Computed values

Calculations on LiNbO3 (I4mm) with r²SCAN yield a density of 3.39 g/cm³ and a cohesive energy of 6.04 eV/atom. When LiNbO3 (R3c) is measured, the density is 4.7 g/cm³ (single crystal, Li-deficient).
Calculations on FeVOF6 (Ima2) with r2SCAN+U yield a density of 3.16 g/cm³ and an energy above competing phases of 114 meV/atom.
With r²SCAN, we obtain for Ba3Pb3V4O16 (R-3m) a density of 6.27 g/cm³, an energy above competing phases of 20 meV/atom and a cohesive energy of 5.62 eV/atom.
Calculations on YFe2O4 (R-3m, No. 166) with r²SCAN yield a density of 5.08 g/cm³, an energy above competing phases of 65 meV/atom, a cohesive energy of 5.91 eV/atom and a states at Fermi level of 0.16 per eV per atom.
With r²SCAN, we obtain for Ni4H (P-43m, No. 215) a density of 8.62 g/cm³, a cohesive energy of 4.11 eV/atom and a states at Fermi level of 1.251 per eV per atom.
Calculations on NiMnS2 (P6_3mc, No. 186) with HSE06 yield a density of 4.62 g/cm³.
With r²SCAN, we obtain for Mg2ZnN2 (I4/mmm) a density of 3.97 g/cm³, an energy above competing phases of 14 meV/atom and a cohesive energy of 3.50 eV/atom.
With r2SCAN+U, we obtain for BaNi2ThO6 (Fm-3m) a density of 8.43 g/cm³, an energy above competing phases of 213 meV/atom and a states at Fermi level of 0.12 per eV per atom.
With r2SCAN+rVV10, we obtain for Na3CuZn2As3 (P-62m, No. 189) a density of 4.24 g/cm³, an energy above competing phases of 69 meV/atom, a cohesive energy of 2.63 eV/atom and a states at Fermi level of 0.32 per eV per atom.
Calculations on YMn2AsF4 (Pmm2, No. 25) with r2SCAN+U yield a density of 4.03 g/cm³, an energy above competing phases of 313 meV/atom and a states at Fermi level of 0.21 per eV per atom.
Calculations on NbSe2Cl2 (P-1) with GGA-PBE yield a density of 3.84 g/cm³, an energy above competing phases of 12 meV/atom and a cohesive energy of 3.99 eV/atom.
With r²SCAN, we obtain for ordered K0.5Na0.5AuS2 (P4/mnc, No. 128) a density of 5.19 g/cm³, an energy above competing phases of 37 meV/atom and a cohesive energy of 3.20 eV/atom.
With r²SCAN, we obtain for Sc2Al3F15 (P-6m2, No. 187) a density of 2.12 g/cm³ and a cohesive energy of 5.52 eV/atom.
With r2SCAN+U, we obtain for Sr2CrOsO6 (P4/mcc, No. 124) a density of 7.15 g/cm³ and an energy above competing phases of 29 meV/atom.
Calculations on lithium metaarsenate (R3c, No. 161) (non-spin-polarized) with r²SCAN yield a density of 5.07 g/cm³ and a cohesive energy of 4.16 eV/atom. When LiAsO3 (C2/c) is measured, the density is 3.66 g/cm³ (single crystal, pycnometry).
With r²SCAN, we obtain for Zr4NbSiB2 (I4/mcm) a density of 6.37 g/cm³, an energy above competing phases of 88 meV/atom, a cohesive energy of 6.42 eV/atom and a states at Fermi level of 0.68 per eV per atom.
With r²SCAN, we obtain for BiSc2ZrO4 (P4/mmm, No. 123) a density of 6.40 g/cm³, an energy above competing phases of 70 meV/atom, a cohesive energy of 6.53 eV/atom and a states at Fermi level of 0.07 per eV per atom.
Calculations on Cs3W2F9 (R3m, No. 160) with r2SCAN+U yield a density of 5.63 g/cm³.
Calculations on CsScHfO4 (P-1, No. 2) with r²SCAN yield a density of 5.57 g/cm³, an energy above competing phases of -7 meV/atom and a cohesive energy of 6.56 eV/atom.
With r²SCAN, we obtain for PbS (Cmcm) a density of 7.44 g/cm³, an energy above competing phases of 21 meV/atom and a cohesive energy of 3.53 eV/atom. Experiment gives PbS (Fm-3m) a density of 7.5 g/cm³ (300 K) and a cohesive energy of 574.2 kJ/mol (298.15 K, atomisation enthalpy at 298 K).
With r2SCAN+rVV10, we obtain for K2TaBr6 (P2_1/c, No. 14) a density of 4.38 g/cm³, an energy above competing phases of 2 meV/atom and a cohesive energy of 3.59 eV/atom.
With r2SCAN+U, we obtain for Rb2FeF6 (C2/m) a density of 4.00 g/cm³ and an energy above competing phases of -29 meV/atom.
With r²SCAN, we obtain for Na5TlO4 (P2_12_12, No. 18) a density of 4.32 g/cm³, an energy above competing phases of 24 meV/atom and a cohesive energy of 3.20 eV/atom.
Calculations on OsBe (Pm-3m, No. 221) with r²SCAN yield a density of 15.29 g/cm³, a cohesive energy of 5.97 eV/atom and a states at Fermi level of 0.71 per eV per atom.